DFT results

* gaseous CN, name: cyano radical: binary-encounter-Bethe (BEB) theory on Hartree-Fock orbitals with an ωB97M-V threshold peak total electron-impact ionization cross section 3.00 Å²
* amorphous multicomponent oxide with In, Ga and Zn cations in a mole ratio of 1:4:1, 13 non-hydroxyl O atoms (those within 4 Å of the defect) at interstitial H (charge -1; as a hydroxyl; nearest metals Ga at 2.4 Å, Zn at 2.6 Å, In at 2.8 Å, In at 2.9 Å and Ga at 3.2 Å): r2SCAN (remark: not checked against measurements; a learned potential made the glass; metals trap two of the electrons, and in HSE06 such forms are almost never as stable as charge +1; without the cell's charged background, about 0.2 eV higher per unit of positive charge) mean initial-state O 1s binding-energy shift (relative to the same atoms without the defect) -0.13 eV
* the gas-phase dissociation CF3CH2OCF2CHF2⁻ (in loosely held pieces) → CHF2CFOCH2CF3 + F⁻, parent molecule: 1,1,2,2-tetrafluoroethyl 2,2,2-trifluoroethyl ether: ωB97M-V//ωB97X-D3(BJ) (remark: not checked against measurements) dissociation energy at 0 K 2.74 eV
* GaEt3 adsorbed on Si0.5Ge0.5(100), with OH on each dimer's Si and H on its Ge, on alternate sides of the row, molecular adsorbate, areal density 0.82 nm⁻²: r2SCAN+rVV10 (remark: one random arrangement of the alloy) net Bader charge on the adsorbate -0.03 e, vacuum level shift on adsorption 0.33 eV
* gaseous SbOCl2, name: dichlorooxoantimony: ωB97M-V//ωB97X-D3(BJ) O 2p share of the orbital emptied by vertical ionization 92 %, Cl 3p share of the orbital emptied by vertical ionization 5 %, root-mean-square radius of the orbital emptied by vertical ionization 1.1 Å
* amorphous In-Zn oxide (In:Zn = 1:1), O atom (bonded to 1 In and 3 Zn at 1.95 to 2.16 Å), defect-free, quenched sample 4: HSE06 on r2SCAN geometries (remark: such values missed their lab check; a learned potential made the glass) quadrupole coupling C_Q of ¹⁷O 3.10 MHz
* silicon, Fe interstitial defect adjacent to a H interstitial defect, charge +1, Cs symmetry, local vibrational mode: the highest of 2, mainly a stretch of Si-H: r2SCAN (remark: the neighbours' giving way would lower it by roughly 3%) anharmonic fundamental wavenumber (along this mode alone) 1323 cm-1, anharmonic first-overtone wavenumber 2569 cm-1, anharmonic fundamental wavenumber (with D in place of H) 963 cm-1, anharmonic H/D wavenumber ratio 1.374, anharmonic change of the wavenumber (from the harmonic one) -5.5 %
* aniline adsorbed on amorphous SiO2 with 4.1 OH per nm², coverage 0.69 per nm², intact: r2SCAN+rVV10 (remark: one small patch, and a learned potential made the glass; the surface is metastable, as it has a lower form) deformation energy of the surface 0.20 eV, deformation energy of the adsorbate 0.02 eV, interaction energy of the deformed adsorbate and surface -1.35 eV, nonlocal dispersion term of the adsorption energy -0.47 eV
* reaction MoCpN(CO)* → MoCp(CO)* + N* on Mo(110): harmonic transition-state theory on r2SCAN+rVV10//rev-vdW-DF2 (remark: the same calculation in rev-vdW-DF2 missed its lab check on barriers) log10 of the forward rate constant in s⁻¹ (200 °C) 4.4, log10 of the forward rate constant in s⁻¹ (300 °C) 5.9, log10 of the forward rate constant in s⁻¹ (400 °C) 7.0
* amorphous In-Zn-O with In:Zn = 5:1, In atom (bonded to 5 O; to 6 O without the defect; 2.85 Å from the defect) at an O vacancy holding one H (charge +1; as H on metal; the missing O was bonded to 4 In and 1 Zn; nearest metals Zn at 1.9 Å, In at 2.4 Å, In at 2.6 Å, In at 2.8 Å and In at 2.8 Å): r2SCAN (remark: such values missed their lab check, which had only other elements; a learned potential made the glass) quadrupole coupling C_Q of ¹¹⁵In 217 MHz, field-gradient asymmetry η 0.66
* hydrogenated amorphous silicon carbonitride (SiCN:H) with 21% H (modelled as Si46N32C26H28), reaction Si-C + NH3 → Si-NH2 + H-C of one molecule with one Si-C bond, at one 1.91 Å bond picked as typical, with the attacked Si bonded to 2 N and 2 C, and the leaving C to 4 Si at angles of 98°, 118° and 137° to the bond: transition-state theory on r2SCAN+rVV10 (remark: not checked against measurements; the glass is a bond-switching model; this glass's gap and easiest reactions may be those of defects; may be several orders of magnitude too high; no tunnelling or back reaction) log10 of the rate constant in s⁻¹ (once the molecule is beside the bond, 25 °C) -35.4, log10 of the rate per bond in s⁻¹ (in equilibrium with the gas at 1 bar, 25 °C) -35.4
* amorphous InGaZnO4 generated with a cooling rate of 3 K/ps, O atom (bonded to 1 In, 1 Ga and 2 Zn; 3.75 Å from the defect) at an O vacancy (charge +2; the missing O was bonded to 3 Ga; nearest metals Ga at 1.7 Å, Ga at 2.1 Å, Ga at 2.7 Å, Ga at 2.7 Å and In at 3.3 Å): r2SCAN (remark: not checked against measurements; a learned potential made the glass; includes a lasting rearrangement of the glass; without the cell's charged background, about 0.2 eV higher per unit of positive charge; with the core hole its sign may differ) initial-state O 1s binding-energy shift (relative to its element's mean in the defect-free film) 0.28 eV, initial-state O 1s binding-energy shift (relative to the same atom without the defect) 0.02 eV